First-principles data

According to DFT (LDA), monoclinic NaO2Cl in C2/c (+1% uniaxial strain along [001]) has a volume of 13.7 Å³/atom.
According to DFT (r2SCAN), tetragonal Ba2MgSe2Cl2 in I4/mmm (on the lattice of Ba2MgS2Cl2) has a mean distance to the nearest neighbour of 2.752 Å and a mean distance from the Se site to its 2 nearest neighbours of 2.474 Å.
At the DFT (r2SCAN) level, 2H delafossite CuAlO2 shows a mean lattice thermal conductivity at 300 K of 64.69 W/(m K), a lattice thermal conductivity across the c axis at 300 K of 57.03 W/(m K), a lattice thermal conductivity along the c axis at 300 K of 80.03 W/(m K) and a mean lattice thermal conductivity at 300 K with a single isotope of each element of 65.67 W/(m K). As measured, CuAlO2 (delafossite, R-3m) has a thermal conductivity of 3.5 W/(m K) (298 K, bulk material) and a thermal conductivity of 3.5 W/(m K) (298 K).
According to hybrid DFT (HSE06), Cu in Fm-3m (-1% uniaxial strain along [001]) has a theoretical band gap of 0.00 eV. Measurements on unstrained Cu (Fm-3m) find a band gap of 0 eV (a metal, no gap).